Task: estimate the r²SCAN (VASP, relaxed, arrangements: 3) result for the O jump along Si⁰–Si²⁺–O in SiO2/Si(001) interface model A at a strain of +3.0% (entry 30, d(Si–Si) = 2.39 Å, ∠Si–O–Si = 141°).
Answer: reaction energy of the hop 5.08 eV

Q: What does LDA (VASP, on a learned potential's structure) give for a (10-15) grain boundary in Ru, second form, with O in hole 2?
A: The average segregation energy per defect is -2.25 eV.